Calculated properties

bixbyite diindium trioxide, N_O-Al_In associate, charge +2, spin 1/2, on the In site with 6 O at a mean 2.19 Å, about C1 symmetry, nucleus: In with 6 O at 2.10 to 2.28 Å, 3.18 Å from the atom with the most spin
functional: r2SCAN on HSE06 geometries
¹¹⁵In nuclear quadrupole coupling constant: 187 MHz
Voronoi spin population of the atom: 0.005 electrons